Simulation summary

formula, symmetry, case, method, density of states within about 0.4 eV of the Fermi level [states/eV per atom]
RhNbSe2Te2, Pm, "S substituting for Se (next to 2 Nb and 1 Rh), 1 in 8", rev-vdW-DF2, 0.298
La2PdCu3Al4, P-4m2, -, DFT-PBEsol, 0.660